Computed values

Fe4GaAl3 (space group Pmmm), Co substituting for Fe (next to 8 Al), 1 in 16 by DFT (PBEsol) -> substitution energy -0.58 eV
sillimanite (Al₂SiO₅), Fe-for-Al substitution (6-fold site), 1 of 8 replaced by PBEsol+DMFT -> largest lasting moment of a d shell in the paramagnet 4.717 μB, largest instantaneous moment of a d shell 4.743 μB
TiSe (space group Pnma), (110) surface, 4.5 Å film by r2SCAN meta-GGA -> mean distance to the nearest neighbour 2.493 Å, distance between the film's outermost nuclei 4.535 Å, shortest distance between two atoms 2.468 Å
Zr2Ti2C3 (space group C2/m), (001) surface, 5.3 Å film by HSEsol -> calculated band gap 0.00 eV
RhRuTi₂ (space group Fm3̄m), neutral Ti-site vacancy, 32-atom simulation cell by r2SCAN meta-GGA (remark: doubtful) -> density of states within about 0.4 eV of the Fermi level 0.773 states/eV per atom
Ni₇Ca₃Ge₂ (space group R3̄m) by HSE06 hybrid DFT -> formation energy -0.28 eV/atom
MgCuVO4 (space group Cmcm), Ti substituting for V, 1 in 6 by DFT (PBEsol) -> lattice constant a 5.702 Å, lattice constant b 8.571 Å, lattice constant c 6.293 Å, mean distance from the doped site to its 4 nearest neighbours 1.821 Å, change in volume per atom 0.889 %
Al₄GaCo₅ (space group P4/mmm), (110) surface plane, 8.0 Å thick layer by HSE06 hybrid DFT -> work function 4.71 eV
AlGa₂In₂N₅ (space group I4̄m2) by RS-DDH -> calculated widest gap near the Fermi level 2.058 eV, calculated gap between filled and empty levels 2.058 eV
GaZnMg (space group P6̄m2) by DFT (PBEsol) -> bulk modulus 61 GPa
Al₃GaPd₄La₂ (space group C222) by r2SCAN meta-GGA -> density of states within about 0.4 eV of the Fermi level 0.613 states/eV per atom
Ga3Se2S (space group P3m1), Te substituting for Se (site 4 of 4), 1 in 12 by r²SCAN+D3(BJ) -> substitution energy 0.75 eV
zircon-type VBiO₄, (100) surface plane, 11.0 Å thick layer by DFT-LDA -> electron affinity 5.22 eV
M'-type TaYO₄, Rh-for-Y substitution, 1 of 4 replaced by r2SCAN meta-GGA -> substitution energy 9.29 eV
Sn₄Mn₆LaGe₂ (space group P6/mmm) by DFT (PBEsol) (remark: without LO-TO splitting) -> highest zone-center phonon 254 cm-1
MnPd4Cu3Ni (space group Fmm2) by MACE-MPA-0 (machine-learned potential) -> shear modulus (Hill average) 59.91 GPa, Young's modulus (Hill average) 158.6 GPa, highest zone-centre vibration of the computed cell 235.1 cm⁻¹, energy of mixing from MnPd4Cu4 and MnPd4Ni4 in the I4/mmm structure 3.032 meV/atom, Poisson's ratio (Hill average) 0.324, longitudinal speed of sound in a polycrystal 4.844 km/s
CuCo₂La₆Ba₃ (space group P3̄1m) by PET-OMat-S (machine-learned potential) -> elastic Debye temperature 115.2 K
MgRhZn (space group I4/mmm), (001) surface, 13.6 Å film by HSE06 hybrid DFT (remark: doubtful) -> density of states within about 0.2 eV of the Fermi level 0.335 states/eV per atom
VBa₂PO₇ (space group Cm), neutral O-site vacancy (site 3 of 5), 33-atom simulation cell by GW (G0W0 from r²SCAN) -> calculated widest gap near the Fermi level 5.032 eV, calculated gap between filled and empty levels 5.032 eV
NiGe (space group P6/mmm) by DFT (PBEsol) -> density of states within about 0.2 eV of the Fermi level 0.628 states/eV per atom
AuYLaSi₃ (space group Fmmm), Cd-for-Au substitution, 1 of 4 replaced by rMS-RPBEl (remark: doubtful: it includes the strain energy of another functional's geometry) -> substitution energy 1.86 eV
BiAu₃Mg₂ (space group P4/mmm), (101) surface plane, 15.8 Å thick layer by r2SCAN meta-GGA -> mean distance to the nearest neighbour 2.799 Å, distance between the film's outermost nuclei 14.62 Å, shortest distance between two atoms 2.687 Å
AuCaSrAsO₆ (space group Cm) by HSE06 hybrid DFT -> formation energy -1.75 eV/atom
C49 ZrSi₂, (100) surface plane, 5.5 Å thick layer by HSE06 hybrid DFT -> work function 4.45 eV [observed: ZrSi2 (Cmcm): work function 3.95 eV]
PdNa₂O₃ (space group C2/m), neutral Li interstitial defect, 36 atoms per supercell, pure elements as reference by DFT-LDA (remark: doubtful: it includes the strain energy of another functional's geometry) -> formation energy -0.51 eV
Ni₃Pt₄CoSi₄ (space group Pm), neutral Pt-site vacancy (12-fold site), 24-atom simulation cell by DFT (PBEsol) -> density of states within about 0.4 eV of the Fermi level 0.321 states/eV per atom
Y5P4S, (100) film, about 9 Å thick ({310} on the underlying cubic axes), with In for the outermost Y by DFT (PBEsol) (remark: doubtful) -> work function 4.43 eV
chalcopyrite InCuSe₂ (space group I4̄2d), Au-for-Cu substitution, 1 of 8 replaced by PBEsol+D3 -> substitution energy 0.79 eV
Cu₂LiKCl₄ (space group I222), (001) surface plane, 4.0 Å thick layer by HISS -> ionization potential 7.02 eV
CrCoP₂ (space group P2₁/m), (001) surface plane, 17.3 Å thick layer by PET-OMat-S (machine-learned potential) -> surface energy 1.66 J/m2
In₃AsSb₂ (space group P1), Ga-for-In substitution (next to 3 As, 2 In and 1 Sb), 1 of 18 replaced by HSE06 hybrid DFT (remark: doubtful: it includes the strain energy of another functional's geometry) -> substitution energy -0.04 eV
Ni₅Pt₂Fe₂Mn (space group P4mm), Ga-for-Ni substitution (site 5 of 5), 20% Ga doping by DFT-LDA -> density of states within about 0.4 eV of the Fermi level 1.186 states/eV per atom, spin polarisation near the Fermi level -15.70 %, net spin moment of the cell 9.399 μB, largest spin moment on one atom 2.536 μB